Simulation summary

1. β-ZrF4(100) with one extra ZrF4 unit, reaction Zr(OiPr)2* + F* + iPrOH(g) → Zr(OiPr)3* + HF(g) at the added Zr atom (originally bonded to 6 F), surface unit cell of 1.54 nm²: rev-vdW-DF2//r2SCAN+rVV10 (remark: not checked against measurements; a state may be metastable) ligand-uptake reaction energy 0.37 eV
2. (-111) surface of β-ZrF4, reaction Zr(OCH3)3* + F* + Si(CH3)3(OCH3)(g) → Zr(OCH3)4* + SiF(CH3)3(g) at a top Zr atom (originally bonded to 6 F), surface unit cell of 1.80 nm²: rev-vdW-DF2//r2SCAN+rVV10 (remark: not checked against measurements; a state may be metastable) ligand-uptake reaction energy -0.06 eV